We ran HSE06 on a P-on-Te substitution in Cd3 Hg1 Se2 Te2 (Amm2) (substituted fraction x = 1/8) (remark: doubtful: it includes the strain energy of another functional's geometry) and found that its substitution energy is 1.99 eV.